Task: estimate the SevenNet-0 (machine-learned potential) result for tetragonal Mg4ZrAg5 (No. 123) (+1% (110) biaxial strain, out-of-plane dimension fixed).
Answer: strain energy per atom 1.670 meV/atom and mean in-plane stress σ_∥ (positive = tensile) 1.374 GPa

Q: What does PBEsol give for RuAl2 (Fddd) (+2% biaxial strain in the (001) plane)?
A: The strain energy per atom is 11.79 meV/atom and the mean in-plane stress σ_∥ (positive = tensile) is 6.574 GPa.

Q: What does GFN1-xTB (tight binding) give for anatase (titanium(IV) oxide) (+2% equibiaxial strain in (001))?
A: The strain energy per atom is 5.271 meV/atom and the mean in-plane stress σ_∥ (positive = tensile) is 4.094 GPa.

Q: What does PBEsol give for orthorhombic Zr3MoRu2Si3 (No. 38) (uniaxially strained by -1% along [001])?
A: The strain energy per atom is 1.483 meV/atom and the σ (uniaxial, tension positive) is -2.779 GPa.

Task: estimate the MEAM (force field) result for Pt7Cu (Fm-3m) (-1% uniaxial strain along [111]).
Answer: strain energy per atom 0.976 meV/atom and σ (uniaxial, tension positive) -2.133 GPa

Task: estimate the SevenNet-l3i5 (machine-learned potential) result for monoclinic Na4GaCl5 (No. 12) (+2% equibiaxial strain in (001)).
Answer: strain energy per atom 2.521 meV/atom and mean in-plane stress σ_∥ (positive = tensile) 0.806 GPa

Task: estimate the r2SCAN+D3(BJ) result for TlGaSSe (P3m1) (+2.25% uniaxial strain along [1-100]).
Answer: strain energy per atom 2.457 meV/atom and σ (uniaxial, tension positive) 1.387 GPa

Task: estimate the PET-OMat-S (machine-learned potential) result for scheelite-type CaMoO4 (I41/a) (+6.75% shear strain between [110] and [001]).
Answer: strain energy per atom 5.599 meV/atom and shear stress 2.005 GPa

Q: What does PET-OMat-S (machine-learned potential) give for A15 Zr3Au (-1% equibiaxial strain in (110))?
A: The strain energy per atom is 2.535 meV/atom and the mean in-plane stress σ_∥ (positive = tensile) is -1.931 GPa.

Task: estimate the SevenNet-0+D3(BJ) (machine-learned potential) result for K2S3 (Cmc21) (+1.6% uniaxial strain along [100]).
Answer: strain energy per atom 0.275 meV/atom and σ (uniaxial, tension positive) 0.174 GPa

Q: What does rVV10 give for C6H6BFO2 (P21/c) (+1% biaxial strain in the (010) plane)?
A: The strain energy per atom is 0.227 meV/atom and the mean in-plane stress σ_∥ (positive = tensile) is 0.378 GPa.

Task: estimate the PBEsol result for stannite Cu2HgSiTe4 (No. 121) (+2% strain along [100], no Poisson relaxation).
Answer: strain energy per atom 2.434 meV/atom and σ (uniaxial, tension positive) 1.447 GPa

Task: estimate the PBEsol result for trigonal LaAu2CdGa2 (No. 164) (uniaxially strained by +3% along [0001]) (remark: doubtful).
Answer: strain energy per atom 3.452 meV/atom

Q: What does PET-OMat-S (machine-learned potential) give for monoclinic Ag3Cu5 (No. 10) (-1.5% equibiaxial strain in (001))?
A: The strain energy per atom is 1.518 meV/atom and the mean in-plane stress σ_∥ (positive = tensile) is -1.222 GPa.

Task: estimate the r2SCAN+D3(BJ) result for monoclinic zirconium triselenide (ZrSe3) (No. 11) (uniaxially strained by -0.8% along [001]).
Answer: strain energy per atom 0.247 meV/atom and σ (uniaxial, tension positive) -0.363 GPa

Q: What does r2SCAN+SOC give for MgTe (P42/mnm) (+1% uniaxial strain along [100], other dimensions held)?
A: The strain energy per atom is 0.181 meV/atom and the σ (uniaxial, tension positive) is 0.324 GPa.